Simulation summary

Within r2SCAN meta-GGA, Mg migration along a Σ3 [11̄0](112) symmetric tilt boundary of bcc-Mo (remark: this method missed its lab check) is found to have an energy of substitutional Mg above the most favourable Mg configuration there of 0.00 eV and an energy of the Mg_Mo–v_Mo pair above the most favourable Mg configuration there of 2.47 eV.